Calculated properties

corundum-type In2O3 (R-3c), (10-14) surface
functional: r2SCAN
surface energy γ: 1.51 J m-2

BaSrAlRuO6 (F-43m, no. 216), (211) slab
functional: r2SCAN
surface energy γ: 1.37 J m-2

Fe6Ga2B (Pnnm, no. 58), (012) slab
functional: r2SCAN
surface energy γ: 1.79 J m-2

SnTeSe (P21/m, no. 11), (101) slab
functional: r²SCAN+rVV10
surface energy γ: 0.32 J m-2

FeNiAs2 (P21/m), (001) surface
functional: r2SCAN
surface energy γ: 0.98 J m-2

VCrMn4Co6B6 (Pm, no. 6), (10-1) slab
functional: r2SCAN
surface energy γ: 3.22 J m-2

Co3Si5 (C2/m, no. 12), (010) slab, no spin
functional: r2SCAN
surface energy γ: 1.74 J m-2

Co3NiAlSi3 (R3), (11-20) surface, no spin
functional: r2SCAN
surface energy γ: 2.31 J m-2

Ni8Ga7Ge (R3, no. 146), (12-32) slab, no spin
functional: r2SCAN
surface energy γ: 1.56 J m-2

TlNiO3 (thallium nickelate) (Pnma, no. 62), (021) slab
functional: r2SCAN
surface energy γ: 1.19 J m-2

Mn2CuAl (Fm-3m, no. 225), (100) slab
functional: r2SCAN
surface energy γ: 1.84 J m-2

Bi3Ni3O11 (Pn-3, no. 201), (110) slab
functional: r2SCAN
surface energy γ: 1.07 J m-2

NbWO4 (P21, no. 4), (100) slab
functional: r2SCAN
surface energy γ: 1.41 J m-2

Co3Ni4Pt (Amm2), (001) surface
functional: r2SCAN
surface energy γ: 2.18 J m-2

ScMoO3 (R3c, no. 161), (11-23) slab
functional: r²SCAN+U
surface energy γ: 1.76 J m-2

CuCoSe2 (P-42m, no. 111), (111) slab
functional: r2SCAN
surface energy γ: 0.41 J m-2

SbAs3Te6 (P21/m, no. 11), (102) slab
functional: r²SCAN+rVV10
surface energy γ: 0.28 J m-2

YThCrCoSi4 (Pmmn, no. 59), (110) slab
functional: r2SCAN
surface energy γ: 1.62 J m-2

VCoSi (Pnma, no. 62), (112) slab
functional: r2SCAN
surface energy γ: 2.51 J m-2

Cu(SO2)4(AsF6)2 (P21/c, no. 14), (011) slab
functional: r²SCAN+rVV10
surface energy γ: 0.15 J m-2

TiMnH (Pmma, no. 51), (102) slab
functional: r2SCAN
surface energy γ: 1.86 J m-2

Sr2Ca2MnTiGe2O12 (P1, no. 1), (100) slab
functional: r2SCAN
remark: may be polar
surface energy γ: 1.29 J m-2

CuSnCl3 (R-3c, no. 167), (01-18) slab
functional: r²SCAN+rVV10
surface energy γ: 0.22 J m-2

LiBiPo2 (R-3m, no. 166), (10-14) slab
functional: r²SCAN+rVV10
surface energy γ: 0.35 J m-2